DFT results

Au2MnRh5 [I4/mmm]; MACE-MPA-0 (machine-learned potential) (remark: not the ground state); formation enthalpy 0.02 eV atom⁻¹
CeMgP2Pt2 [P-3m1]; N12-SX; calculated energy band gap 0.00 eV
brookite TiO2 [Pbca], +1.5% biaxial strain in the (001) plane, other dimensions held; PBEsol; electron band mass 1.77 mₑ; vs experimental value: unstrained TiO2 (anatase, I41/amd): electron mass = 1 m_e (single crystal)
GaHf8N4 [I4/m]; r2SCAN; cell volume per atom 15.4 Å3/atom
AgAu4Eu2Sn3 [P-4m2]; PET-OMat-S (machine-learned potential); lowest ω_opt(Γ) (< 0 if imaginary) -32.96 cm⁻¹
F6InSb [R-3]; HSE06 (remark: doubtful: it relaxed to a cell whose proportions differ from the given one's by over 8%); cell volume per atom 18.9 Å3/atom
Ge2Pd3Si2Zr [Pm]; PBEsol (remark: without LO-TO splitting); top zone-centre optical mode 333 cm⁻¹
CrGe4Ti3 [R-3m]; PBEsol; cell volume per atom 15.8 Å3/atom
Ag2CaS4Sn [I-42m]; PBEsol+D3; directionally averaged hole effective mass (harmonic mean) 0.557 mₑ
tetragonal scheelite LuNbO4, (001)-plane biaxial strain: +0.8%; r2SCAN; directionally averaged hole effective mass (harmonic mean) 2.088 mₑ; E_strain 1.349 meV per atom; average in-plane stress (tensile positive) 2.890 GPa
Nb3WFe2 [P4/mmm], spins ferromagnetic; HSE06; calculated energy band gap 0.00 eV
Hf2Lu2O7 [C2/m]; HSE06; calculated energy band gap 5.80 eV
Au6GaPd [I4/mmm]; PBEsol; electronic density of states near the Fermi level (within about 0.2 eV) 0.303 states/eV per atom; isotropic shear modulus μ (Hill approximation) 30.37 GPa; Young's modulus (Voigt–Reuss–Hill average) 85.90 GPa; single-crystal elastic constant C11 197.8 GPa; single-crystal elastic constant C12 167.6 GPa; single-crystal elastic constant C13 149.4 GPa
AgCuSnTe3 [P2_1/m]; SOGGA; formation enthalpy -0.09 eV atom⁻¹
MnP-type PRu, pressurized to 4 GPa; r2SCAN; largest P–ligand distance in the first coordination shell 2.723 angstrom; volume change -1.869 %
BaPb3S4 [Cmmm]; AM05; bulk modulus B 53 GPa